Simulation summary

* ZrNiSi(100) surface in Imm2, 9.8 Å slab: HSE06 hybrid DFT calculated band gap 0.00 eV
* IrCoGe4 in P4/mmm, (101) surface, 13.3 Å film: BLYP calculated band gap 0.00 eV